Computed values

| compound | space group | system | method | remark | E_form [eV] |
|---|---|---|---|---|---|
| Ti3TaC2N2 | R-3m | neutral H interstitial, 32-atom cell, from the pure elements | r²SCAN+SOC | - | 1.76 |
| RbPbSbCl6 | P312 | neutral O interstitial, 27-atom cell, from the pure elements | SevenNet-l3i5 (machine-learned potential) | - | 0.65 |
| rhombohedral CsHSe | R3m | neutral native H interstitial (H_i), relative to the pure elements, supercell of 36 atoms | r²SCAN+D3(BJ) | doubtful: it includes the strain energy of another functional's geometry | 1.27 |
| rhombohedral In2Ga2Al3N7 | R3m | neutral vacant Al site (Va_Al) (site 1 of 3), relative to the pure elements, supercell of 42 atoms | HSE | doubtful: it includes the strain energy of another functional's geometry | 8.98 |